Benchmark for IrSbTe (P213)

### Lattice constant a
| source | value | notes |
|---|---|---|
| measured | 6.397 Å | pyrite type, 298 K, ordered |
| r2SCAN | 6.447 Å | calculated |
| HSE06 | 6.403 Å | calculated |

### Density
| source | value | notes |
|---|---|---|
| measured | 11.2 g/cm³ | pyrite type, 298 K, ordered, X-ray density |
| r2SCAN | 10.94 g/cm³ | calculated |
| SCAN | 11.21 g/cm³ | calculated |
| optB86b-vdW | 10.9 g/cm³ | calculated |
| HSE06 | 11.17 g/cm³ | calculated |
| PBE | 10.76 g/cm³ | calculated |
| r²SCAN+rVV10 | 11.06 g/cm³ | calculated |
| HSE06+D3 | 11.6 g/cm³ | calculated |
| r²SCAN+D4 | 11.06 g/cm³ | calculated |